First-principles data

Crystal; Space group; Case; Functional; Remark; Result
clean (100) surface of TiN; -; "reaction Si(nBu)(OH)3 → C4H11O3Si* + H* (by O-H scission, with the H going to the surface's N; Si(nBu)(OH)3 = butyltrihydroxysilane), in-plane cell area 1.16 nm²"; r²SCAN+rVV10; not checked against measurements; ΔE_r for forming the adsorbed products from the non-interacting reactants -2.06 eV
amorphous InGaZnO4 (cooled at 270 K/ps); -; O atom (bonded to 1 In and 2 Zn at 1.91 to 2.03 Å), defect-free, quenched sample 3; LAK on r²SCAN geometries; "such values missed their lab check; a learned potential made the glass"; ¹⁷O NMR quadrupolar coupling parameter C_Q 4.11 MHz
rhombohedral BaTiO3; R3m; B on Ba's site; r²SCAN; -; QTAIM charge of the B atom with the defect in the +1 charge state 2.39 e
Ag on Ru's site in amorphous Ru37Ta37N26; -; mean over sites; RPBE on r²SCAN geometries; "not checked against measurements; a learned potential made the glass; only 1 site gave a value; sites were chosen for an easy hop of the host's atom"; E_b(solute–V_Ru), neighbouring pair, positive for attraction -0.06 eV
CH3C(C)CCH3 on CsCl-structured RuSi(110), mixed Ru/Si termination; -; -; rev-vdW-DF2; this method missed its lab check; formation energy relative to CH4(g) and H2(g) 4.72 eV
thermal atomic layer deposition of rhodium on Rh(111) using Rh(EtCp)(cod) followed by CH3CH2I and then H2; -; doses: 10 Pa for 2 s then 100 Pa for 10 s then 100 Pa for 10 s, with 5 s purges, cod: 1,5-cyclooctadiene; a mean-field microkinetic model on r²SCAN+rVV10//rev-vdW-DF2 (worse than guessing on published processes); "this model missed its lab check; the model has no sink for the precursor's carbon, so any that stays limits growth; the slab's lower magnetic state isn't used; self-limited growth"; "net Rh GPC at 300 °C 0.40 atoms/nm²; net Rh GPC at 400 °C 1.3 atoms/nm²"
cubic indium(III) phosphide; F-43m; Pt dopant on an In site, 1×10²⁰ cm⁻³ of defects in the -1 charge state, neglecting phonon-carrier scattering; r²SCAN + T-matrix and Boltzmann transport; "this method missed its lab check on dopants that give free carriers; the defect's scattering is probably a little low; rough, as its electronic state depends on the k-points"; "relative decrease in lattice thermal conductivity κ_L at 300 K 70 %; additional thermal resistivity at 300 K 36 m K/kW"
amorphous indium zinc oxide with an atomic In:Zn ratio of 1:3; -; "Zn atom (bonded to 4 O; 2.59 Å from the defect) at interstitial H (charge -1; as a hydroxyl; nearest metals In at 2.3 Å, Zn at 2.4 Å, Zn at 2.6 Å, In at 2.7 Å and Zn at 2.7 Å)"; r²SCAN; "such values missed their lab check; a learned potential made the glass; it may ionize in a larger cell; metals trap two of the electrons, and in HSE06 such forms are almost never as stable as charge +1; the sign means little, as η is near 1"; "⁶⁷Zn quadrupole coupling C_Q (eQV_zz/h) 20.4 MHz; quadrupolar asymmetry 0.99"